NaTl-type LiZn [Fd-3m], (111) surface, 10.7 Å film; r²SCAN; density of electronic states g(E) within roughly 0.2 eV on either side of the Fermi level 0.353 states/eV per atom
(100)-oriented Ir2B3 surface [#12], 15.7 Å film; GGA-PBE; density of electronic states g(E) within roughly 0.2 eV on either side of the Fermi level 0.266 states/eV per atom
CaBe2Ge2 [P4/nmm], (100) surface, 4.0 Å film; GGA-PBE; density of electronic states g(E) within roughly 0.2 eV on either side of the Fermi level 0.494 states/eV per atom
(10-10)-oriented indium surface [#166], 9.3 Å film; GGA-PBE; density of electronic states g(E) within roughly 0.2 eV on either side of the Fermi level 0.466 states/eV per atom
(010)-oriented TiNbO4 surface [#65], 6.8 Å film; r²SCAN; density of electronic states g(E) within roughly 0.2 eV on either side of the Fermi level 0.690 states/eV per atom
InAlNSb [P3m1]; r²SCAN; density of electronic states g(E) within roughly 0.2 eV on either side of the Fermi level 0.189 states/eV per atom
(110)-oriented rocksalt scandium monosulfide surface, 7.3 Å film; r2SCAN+rVV10; density of electronic states g(E) within roughly 0.2 eV on either side of the Fermi level 0.558 states/eV per atom
(001)-oriented MoPt2-type VNi2 surface, 7.5 Å film; r²SCAN; density of electronic states g(E) within roughly 0.2 eV on either side of the Fermi level 1.361 states/eV per atom
NbZrS2Te2 [#10]; r2SCAN+D3(BJ); density of electronic states g(E) within roughly 0.2 eV on either side of the Fermi level 0.515 states/eV per atom
(010)-oriented TaNbAsP surface [#44], 5.2 Å film; GGA-PBE; density of electronic states g(E) within roughly 0.2 eV on either side of the Fermi level 0.983 states/eV per atom
BaZn2Sn2, thin (100)-oriented layer, about 7 Å thick; WC; density of electronic states g(E) within roughly 0.2 eV on either side of the Fermi level 0.408 states/eV per atom
(0001)-oriented C40 tantalum digermanide surface, 11.2 Å film; GGA-PBE; density of electronic states g(E) within roughly 0.2 eV on either side of the Fermi level 0.699 states/eV per atom